FHg (F4̄3m)
functional: r2SCAN+D4
density of states within about 0.2 eV of the Fermi level: 0.388 states/eV per atom
mean Fermi velocity: 6.276 10⁵ m/s